Simulation summary

| Formula | Symmetry | Functional | Remark | YAlO<sub>3</sub>–LuAlO<sub>3</sub> mixing energy (R-3c endmembers as reference) [meV/atom] |
|---|---|---|---|---|
| YLuAl2O6 | R32 | DFT-PBE | doubtful: the cell and its end members may not have kept one structure | 0.923 |